| crystal | symmetry | method | cell parameter a [Å] | unit-cell parameter b [Å] | c lattice constant [Å] | density [g/cm^3] | average nearest-neighbor distance [Å] | min. internuclear distance [Å] |
|---|---|---|---|---|---|---|---|---|
| TiVSi<sub>2</sub> | Immm, No. 71 | DFT-PBEsol | 3.423 | 4.237 | 7.442 | 4.769 | 2.521 | 2.514 |